## chalcopyrite zinc germanium diarsenide (space group I4̄2d, tetragonal), (1 1 0) surface, ZnGeAs₂-terminated, with ZnGeAs₂ beneath
r2SCAN results
energy separation of unfilled surface states below the conduction-band bottom: 0.15 eV
mean tensile surface stress (τ11 + τ22)/2: 0.7 N/m

## YAg3Te3 (space group R-3), (10-10) surface, ending in half a plane of YAg3Te3 over YAg3Te3
r2SCAN+rVV10 results
energy separation of unfilled surface states below the conduction-band bottom: 0.15 eV
mean tensile surface stress (τ11 + τ22)/2: -0.1 N/m

## K3LiSi4 (space group Pnma), (001) surface, ending in 2 K over KSi
r2SCAN results
energy separation of unfilled surface states below the conduction-band bottom: 0.23 eV
mean tensile surface stress (τ11 + τ22)/2: 0.4 N/m

## strontium nitride bromide (Sr₂NBr) (space group R3̄m, rhombohedral), (101̄1) surface, terminated by a half layer of Br, with Sr beneath
r2SCAN results
energy separation of unfilled surface states below the conduction-band bottom: 0.51 eV
mean tensile surface stress (τ11 + τ22)/2: 0.8 N/m